## Rb2NaCrF6 (Fm-3m)
r²SCAN+U results
average on-site force constant of Rb: 45 N/m
average on-site force constant of Na: 64 N/m
average on-site force constant of Cr: 464 N/m
average on-site force constant of F: 108 N/m

## 6H-Ba₃Cr₂MoO₉, at 300 kelvin
r²SCAN+U results
κL: 6.4 W/m-K
lattice contribution to thermal conductivity in the isotopically pure limit: 6.6 W/m-K
lattice contribution to the thermal conductivity with 100 nm grains: 4.0 W/m-K
lattice heat diffusivity: 2.6 mm²/s
constant-volume heat capacity: 2.50 MJ/(m³ K)
heat-capacity-weighted anharmonic phonon linewidth as a percentage of frequency: 1.2

## Sr₆ZrO₈ (No. 225), n-type conduction
r²SCAN + SOC results
Seebeck coefficient at 900 K and a carrier concentration of 1e+18 cm⁻³: -707 uV/K
Seebeck coefficient at 900 K and a carrier concentration of 1e+19 cm⁻³: -509 uV/K
Seebeck coefficient at 900 K and a carrier concentration of 1e+20 cm⁻³: -315 uV/K
Seebeck coefficient at 900 K and a carrier concentration of 1e+21 cm⁻³: -141 uV/K

## CaAl₂Te₄ (No. 125), at 600 kelvin
r²SCAN+rVV10 results
median free path ℓ of the phonons that carry heat: 8.5 nm
median group velocity of heat-carrying phonons: 1.9 km/s
median lifetime of heat-carrying phonons: 4.2 ps

## CaMg3(CO3)4 (R32), holes
r²SCAN + SOC results
remark: The holes are so heavy that they may hop rather than move in bands, which the calculation assumes
Seebeck coefficient at 900 K and a carrier concentration of 1e+18 cm⁻³: 860 uV/K
Seebeck coefficient at 900 K and a carrier concentration of 1e+19 cm⁻³: 664 uV/K
Seebeck coefficient at 900 K and a carrier concentration of 1e+20 cm⁻³: 466 uV/K
Seebeck coefficient at 900 K and a carrier concentration of 1e+21 cm⁻³: 272 uV/K

## ZnNiSnO₄ (No. 74), at 300 kelvin
r²SCAN+U results
50% thermal conductivity accumulation frequency: 62 1/cm
90% thermal conductivity accumulation frequency: 129 1/cm

## Ba₂AuScO₆ (No. 225)
r²SCAN results
root-mean-square displacement of Ba along one axis at 0 K: 0.034 Å
root-mean-square displacement of Au along one axis at 0 K: 0.024 Å
root-mean-square displacement of Sc along one axis at 0 K: 0.040 Å
root-mean-square displacement of O along one axis at 0 K: 0.059 Å

## WO2F2 (Cmcm)
r²SCAN+rVV10 results
remark: without LO-TO splitting
highest optical phonon frequency at Γ: 834 1/cm